Computed values

Compound  Space group  Method  Shear modulus of elasticity [GPa]  Elastic modulus [GPa]  Poisson's coefficient ν  Density [g/cm^3]  Bulk modulus [GPa]  Universal anisotropic index  measured
β-BaHf(PO4)2  -  r²SCAN  44.9  112  0.24  4.66  65.2  0.85  -
La2Pt5B  I4mm  r²SCAN  36.1  99.8  0.38  13.3  143  0.80  -
cubic TaFeRuZn  No. 216  r²SCAN  80.3  212  0.32  11.9  193  0.67  -
monoclinic Na2Cu2B12O21  No. 15  r²SCAN  26.2  62.5  0.19  2.72  29.7  2.1  -
triclinic RbGaSi3O8  No. 2  r²SCAN  27.2  70.3  0.29  3.19  49.1  2.9  -
CaLaPtSi3  Fmmm  r²SCAN  59.6  148  0.24  5.93  90.4  0.50  -
cubic Zr3Cu3O  No. 227  r²SCAN  68.1  178  0.31  7.71  155  0.00  -
Ta2WSeS5  Cm  r²SCAN+rVV10  35.7  88.1  0.23  7.46  39.8  5.9  -
CaLaCuGe3  Fmmm  r²SCAN  48.5  119  0.23  5.78  71.6  0.18  -
trigonal ZnS  No. 156  r²SCAN  35.6  92.8  0.30  4.13  78.5  0.58  ZnS (F-43m): Young's modulus 74.5 GPa (Cleartran); ZnS (phase not stated): Poisson's ratio 0.29, density 4.09 g/cm³ (298 K, CVD), bulk modulus 77.6 GPa; ZnS (sphalerite, F-43m): shear modulus 32.3 GPa
MgZrSb2  P-3m1  r²SCAN+rVV10  37.7  95.4  0.26  5.89  67.5  0.55  -
orthorhombic TaVO4  No. 65  r²SCAN+U  101  263  0.31  7.36  220  1.7  -
BaAgScTe3  Cmcm  r²SCAN+rVV10  23.2  59.0  0.27  6.15  42.9  0.48  -
NiCuSn2  P-3m1  r²SCAN  46.5  122  0.31  8.43  107  0.81  -
Ti2Al3  P4/m  r²SCAN  86.8  209  0.21  3.69  118  0.43  -
trigonal SrLaNi2Sb2  No. 164  r²SCAN  32.2  84.0  0.31  6.60  69.6  0.35  -
cubic La3In5O12  No. 230  r²SCAN  53.3  141  0.32  6.58  131  0.00  -
Zr6AuAl  P4/mmm  r²SCAN  44.0  116  0.32  7.66  109  0.29  -
monoclinic Sc4Pd5Au  No. 12  r²SCAN  25.2  70.9  0.41  8.69  125  2.6  -
hexagonal Y3Mg3CuZnAl  No. 174  r²SCAN  32.0  81.6  0.28  4.05  61.0  3.5  -
tetragonal Fe6CoSi  No. 123  r²SCAN  87.9  227  0.29  7.68  182  1.2  -
monoclinic CdZn2S3  No. 9  r²SCAN  27.8  73.9  0.33  4.40  71.7  0.99  -
Sr2GdRuO6  P21/c  r²SCAN  67.5  175  0.30  6.32  146  0.37  -
antiperovskite K3OBr  -  r²SCAN+rVV10  15.2  37.7  0.24  2.59  24.3  0.69  -